First-principles data

r²SCAN+rVV10 gives a surface In atom (bonded to 5 O, and to O of the adsorbate; 0.9 Å below the adsorbate-free surface's top heavy atom; one of 2 alike) beside reacted HCOOH (split into CHO2 (on In) and H (on O)) on adsorbate-free In2O3(111) in the bixbyite structure (adsorbed at an areal density of 0.56/nm²) (remark: other products may be lower) a shortest In–O bond of 2.13 Å, a longest In-O bond distance of 2.31 Å and a length of the In-O bond to the adsorbed species of 2.24 Å.